Computed values

AuSbO$_{2}$ (space group #166) by MACE-MPA-0 (machine-learned potential) -> lowest optical phonon frequency at Γ (imaginary shown as negative) -104.4 cm⁻¹
α-AuO$_{2}$F$_{6}$, -1% strain applied along the [100] axis by rev-vdW-DF2 (remark: doubtful: the average over energy may be far from the value at the Fermi level itself, and can even change the other way) -> DOS near E$_{F}$ (about ±0.2 eV) 0.983 states/eV per atom
Ba2BiVO6 (space group Pm) by MACE-MPA-0 (machine-learned potential) -> volume per atom 19.5 Å³/atom
Ti$_{2}$WGe$_{6}$ (space group #21), (001) plane strained biaxially by +3% by r2SCAN+rVV10 -> DOS near E$_{F}$ (about ±0.2 eV) 0.298 states/eV per atom